* BaSe$_2$Mo$_2$O$_{11}$ (space group Cmc2$_1$), +1.5% (010) biaxial strain: PET-MAD-S 1.6 (machine-learned potential) volume 15.6 Å³ per atom
* ordered In$_{0.5}$Ga$_{0.5}$Cl$_3$ (space group C2): PET-MAD-S 1.6+D3(BJ) (machine-learned potential) volume 24.6 Å³ per atom
* CoRu intermetallic (space group P$\bar{3}$m1): PBEsol volume 12.1 Å³ per atom
* Ba3Sr2CaPd3Ag3 (space group C2): r2SCAN volume 30.5 Å³ per atom